hexagonal LiO (P6_3/mmc), iron at the lithium position (FeLi) (site 1 of 2), 1 out of 36 by DFT-r2SCAN => a-axis length 3.104 Å, lattice constant c 7.688 Å, average bond length at the dopant site (6 nearest neighbors) 2.031 Å, relative change in volume per atom 0.681 %